reaction MoCp(CO)2(NO)* → MoCp(CO)2* + NO* on Mo(110) precovered with 1.1 (Cp) per nm², A = 1.75 nm² / harmonic transition-state theory on optB88-vdW//rev-vdW-DF2 (remark: the same calculation in rev-vdW-DF2 missed its lab check on clean surfaces' barriers; it may split as it lands; only an estimate, as no saddle converged; may be too fast, as any rise to the separated fragments isn't counted) / 200 °C forward rate constant, log10(k/s⁻¹) 7.7 / 300 °C forward rate constant, log10(k/s⁻¹) 8.7 / 400 °C forward rate constant, log10(k/s⁻¹) 9.4
the reaction HCOOH* → HCOO* + H* on Ru(0001) precovered with 9.8 CO per nm², 1.02 nm² cell / harmonic transition-state theory on rev-vdW-DF2 (remark: this method missed its lab check on clean surfaces' barriers) / 200 °C forward rate constant, log10(k/s⁻¹) 6.2 / 300 °C forward rate constant, log10(k/s⁻¹) 7.3 / 400 °C forward rate constant, log10(k/s⁻¹) 8.1 / 300 °C reverse rate constant per site at unit coverages, log10(k/s⁻¹) 3.4